Simulation summary

[r²SCAN+rVV10] Tl2NdPmSe4 [P2/m]: distance to the next valence band = 0.79 eV
[r²SCAN+rVV10] Sn2SiSe4 [No. 8]: mean electron mass = 0.41 electron masses
[DFT (r2SCAN)] Mg4RhCu [No. 97]: permittivity at 633 nm (ε1) = -8.3, permittivity at 633 nm (ε2) = 15
[r²SCAN+U+rVV10] Fe2(C2O4)(HPO4)2·4H2O [No. 14]: energy above hull = 23 meV/atom, density = 2.57 g/cm³